First-principles data

r2SCAN+SOC run on Sn₂RhCa (space group Cmcm) finished: near-Fermi-level density of states (DOS, window half-width ≈ 0.2 eV) = 0.380 states/eV per atom